* In-site-doped InAs (F-43m) with 2.8×10²⁰ Zn atoms per cm³ (1.56% of that sublattice), periodically arranged neutral impurities, cell dimensions from r2SCAN+rVV10 for the undoped crystal, no spin-orbit interaction: TASK on r²SCAN geometries (remark: not checked against measurements) Fermi level position below the valence band maximum 0.117 eV, EC − EF 0.787 eV